Compound, Symmetry, System, expt., Theory, Remark, Result
GaInS3, P61, -, -, "HSE06 with spin-orbit coupling where it matters, at 300 K", -, HSE06 density-of-states hole mass mdh 5.63 m_e
B3NbNi, Cmcm, -, -, "r²SCAN, harmonic", -, "minimum optical phonon frequency at q = 0 (r2SCAN, imaginary given as negative) 127 cm^-1; r2SCAN frequency of the highest-lying Γ phonon before the LO-TO correction 834 cm^-1; min. cell-doubling phonon freq. (r2SCAN, imaginary as negative) 45 cm^-1; max. imag. phonon freq. (r2SCAN, listed as negative, 0 if none) 0 cm^-1; highest phonon frequency calculated with r2SCAN 847 cm^-1; r²SCAN mean phonon frequency 438 cm^-1"
n = 3 Ruddlesden–Popper O10Sr4Ti3, -, H_i, -, "r²SCAN, against HSE06's band edges", -, "donor ionisation energy (EC − ED) 0.20 eV; distance of the deepest charge transition level from the closer band edge 0.20 eV; acceptor transition level relative to the valence band maximum 3.16 eV; ΔE_form(H_i, q = +1) at the VBM -1.44 eV"
CrB-type GeY, -, -, -, r²SCAN+rVV10, -, elastic shear modulus 62 GPa; elastic modulus (E) 150 GPa
sinoite (N2OSi2), -, -, density = 2.8 g/cm³ (theoretical (fully dense) density), r²SCAN+rVV10, -, D_calc 2.83 g/cm^3; energy above the lowest-energy combination of other phases -17 meV atom⁻¹; cohesion energy 6.29 eV/atom
MgCdO2, R-3m, interstitial Ag, -, r2SCAN meta-GGA, may include the filling of a band, Ag binding energy (one added atom) -6.60 eV
Mg5Se4S, Immm, -, -, r²SCAN+rVV10, -, static dielectric constant for point-charge screening 16.5
CoSb16Si15Te48, R3, -, -, r²SCAN+rVV10, the magnetic order is undecided, highest magnetic moment on any atom 1.66 μB; μ0M 0.00 T; abs(P(EF)) 0.00 %; energy of the lowest non-ferromagnetic order relative to the ferromagnetic state -1 meV per magnetic atom
Nb2Ru5Si3, Cmc21, -, -, r2SCAN meta-GGA, -, volume 14.2 Å3/atom
perovskite O3TiY, -, "V_O[0], O-rich", -, r²SCAN+U, -, defect formation energy 6.73 eV
CIn2OTi4, P-3m1, -, -, r²SCAN+rVV10, -, heat of formation -1.15 eV/atom
HfN2W, P-6m2, -, -, r2SCAN meta-GGA, -, heat of formation -1.01 eV/atom
CaV4O9, P4/n, -, -, r²SCANh, -, net spin moment 0.00 Bohr magnetons per atom
double perovskite Ba2O6SbY, -, -, -, "derived from the study of a defect (r²SCAN, against HSE06's band edges), and from the study of self-trapping (r²SCAN, with the carrier's self-interaction removed)", -, ΔE for replacing h⁺ with H⁺ -0.98 eV
Ga3Ru, P42/mnm, -, -, r²SCANh, -, net spin moment 0.00 Bohr magnetons per atom
AgF6LiTi, P321, -, -, DD-r²SCANH with spin-orbit coupling, -, calculated bandgap 6.39 eV
Au8BaSn3Sr2, C2/m, -, -, r2SCAN meta-GGA, -, calculated bandgap 0.00 eV
CeCu2Zn3(10-10) slab, P6/mmm, -, -, RPBE, -, E_ads(H) from RPBE -0.492 eV; E_ads of CO (RPBE) -1.36 eV; DFT-RPBE adsorption energy of atomic hydrogen minus that of CO 0.87 eV
AlMn8Zr3, P3m1, -, -, r2SCAN meta-GGA, -, crystal elongation from the Wulff construction 1.06; flatness of the equilibrium crystal shape 1; relative area of the most exposed facet family in the Wulff construction 38 %; Wulff-averaged surface energy 1.81 J/m^2; energy of formation of a 5 nm nanocrystal 0.067 eV/atom; equilibrium morphology sphericity 0.96
ZrVO4, P2/c, -, -, r²SCAN+U, -, highest magnetic moment on any atom 0.77 μB; μ0M 0.00 T; energy of the lowest non-ferromagnetic order relative to the ferromagnetic state -1 meV per magnetic atom
spinel Ga2O4Zn, -, -, density = 6.15 g/cm³, DFT (PBEsol), -, D_calc 6.16 g/cm^3; energy above the lowest-energy combination of other phases -60 meV atom⁻¹
Ge2ThW(210) slab, Pnma, -, -, r²SCAN+rVV10, -, E_vac − EF 4.03 eV
BaGeF6, R-3m, -, -, r²SCAN+U, -, elastic shear modulus 28 GPa; elastic modulus (E) 72 GPa
BaRh3As2, C2/m, -, -, r2SCAN meta-GGA, -, heat of formation -0.75 eV/atom
Pb2OF2, P42/nmc, -, -, HSE06 hybrid DFT, -, calculated min. direct gap 4.08 eV; calculated band gap with SOC 3.61 eV
Al3TcZr2, P63/mmc, -, -, r2SCAN meta-GGA, -, D_calc 5.75 g/cm^3; energy above the lowest-energy combination of other phases -21 meV atom⁻¹; cohesion energy 5.34 eV/atom; density of states at the Fermi energy 0.53 per eV per atom
MgSn2O3, Pnma, -, -, r2SCAN meta-GGA, -, volume 15.7 Å3/atom
Ba3Mg2O14Si4Sr, Cm, -, -, r2SCAN meta-GGA, -, D_calc 4.12 g/cm^3; energy above the lowest-energy combination of other phases 1 meV atom⁻¹; cohesion energy 6.12 eV/atom
NaSrSnNbO6, F-43m, -, -, r²SCAN+rVV10, -, incompressibility 184 GPa
Li2CuSb, F-43m, (110) surface, -, r²SCAN+rVV10, -, E_vac − E_VBM 3.37 eV
FePt3Sb8, P2/m, -, -, r2SCAN meta-GGA, -, net spin moment 0.00 Bohr magnetons per atom
O15Sb5Ta3, Pnc2, -, -, r²SCAN+rVV10, -, net spin moment 0.00 Bohr magnetons per atom